## Bi2 Mg1 Sn1 (space group I-42d, tetragonal)
r2SCAN+rVV10 results
crystal density: 6.27 g cm⁻³
formation energy with respect to competing phases: 99 meV per atom
cohesive energy: 2.62 eV atom⁻¹
DOS at E<sub>F</sub>: 0.00 per eV per atom

## HoRh<sub>3</sub>Ge<sub>7</sub> (holmium rhodium germanide) (space group R-3c)
r2SCAN+rVV10 results
crystal density: 8.98 g cm⁻³
formation energy with respect to competing phases: 2 meV per atom
DOS at E<sub>F</sub>: 0.18 per eV per atom